Calculated properties

We ran r²SCAN+SOC + Boltzmann transport with a constant mean free path on Ir3HfB4 [P6_3/m] (geometry optimized at the r²SCAN level) (remark: the same calculation in r2SCAN missed its lab check; so anisotropic that a polycrystal's value can lie far from the mean) and found that its apparent carrier density from the size of the mean Hall coefficient at 295 K is 1.13 ×10²² cm⁻³ and its Hall mobility at 295 K per nm of mean free path is 2.60 cm²/(V s).

We ran r²SCAN+rVV10 on HCHO adsorbed on silicon (100)-(2×1) terminated with one Cl per dimer atom (coverage 0.85 per nm², reacted: its O on 1 Si, its C on 1 Si, inserted into a surface bond, and in the surface 1 Si-Si bond opened) (remark: not checked against measurements; other products may be lower) and found that its reactive adsorption energy from the gas (negative if exothermic) is -1.34 eV.

We ran r²SCAN-D4/SMD//B3LYP-D4 on the aqueous cleavage of the Si-N bond of Si(NH2)2F-NHSiH3 (a cluster model of silicon nitride) by OH⁻ (1 further explicit water, etchant at 1 mol/L, associative path) (remark: this method missed its lab check; the change with temperature is unreliable; with so few waters the separated reactants lie too high, so the etchant seems too reactive; ωB97M-V's Si-N barriers are far below those from measured etch rates) and found that its log10 of the Eyring rate per bond in s⁻¹ (80 °C, 1 mol/L of etchant) is 6.3.

We ran ωB97M-V//PBE0-D3(BJ) on the gas-phase reaction MoI → Mo + I and found that its bond dissociation enthalpy at 298 K is 246.9 kJ/mol, its Gibbs energy of reaction at 298 K and 1 bar is 222 kJ/mol, its Gibbs energy of reaction at 500 K and 1 bar is 204 kJ/mol and its Gibbs energy of reaction at 700 K and 1 bar is 187 kJ/mol.

We ran r²SCAN on an O atom (bonded to 1 In, 2 Ga and 1 Zn; 3.66 Å from the defect) at an O vacancy (charge +2; the missing O was bonded to 2 In and 2 Zn; nearest metals Zn at 2.1 Å, In at 2.3 Å, In at 2.4 Å, Zn at 2.6 Å and Ga at 3.2 Å) in InGaZnO4 (amorphous) (remark: such values missed their lab check; a learned potential made the glass) and found that its quadrupole coupling C_Q of ¹⁷O is 3.27 MHz and its field-gradient asymmetry η is 0.35.

When a free-standing (011) film of 5 cation layers cut from polar orthorhombic (Pmn21) HfO2 (indexed on a 3.4 × 5.1 × 3.8 Å cell, 1×2 cell, with 1 × (O²⁻ added on the positive face and O²⁻ taken off on the negative face) per 87 Å² cell) is calculated with r²SCAN+rVV10 (remark: not checked against measurements; it may have no barrier to the lower form; only metastable), the mean bond length in cation layer 1 (counted from the polarization's positive face) is 2.130 Å, the mean bond length in cation layer 2 (counted from the polarization's positive face) is 2.117 Å, the mean bond length in cation layer 3 (counted from the polarization's positive face) is 2.127 Å, the mean bond length in cation layer 4 (counted from the polarization's positive face) is 2.132 Å and the mean bond length in cation layer 5 (counted from the polarization's positive face) is 2.101 Å.

We ran r²SCAN+rVV10 on the 180° domain wall on (010) in polar orthorhombic (Pca21) Hf0.5Zr0.5O2 (with the tetragonal pattern kept and the polar layers in register, cations ordered in planes that alternate along c, at -2% biaxial strain across the polar axis) (remark: not checked against measurements) and found that its calculated band gap (of a single domain, on the supercell's k-mesh) is 4.5 eV, its calculated band gap (with the walls, on the supercell's k-mesh) is 4.4 eV, its valence band edge relative to a single domain's is 0.12 eV and its conduction band edge relative to a single domain's is 0.01 eV.

We ran LDA on wurtzite-type GaN with lutetium substituted on 25% of the cation sites (unstressed single-domain crystal, disorder represented by a single Ga36Lu12N48 quasirandom cell) (remark: not checked against measurements) and found that its piezoelectric constant e33 is 1.55 C/m², its piezoelectric constant e31 is -0.57 C/m², its piezoelectric constant e15 is -0.30 C/m² and its piezoelectric constant e31,f of a clamped film is -1.30 C/m².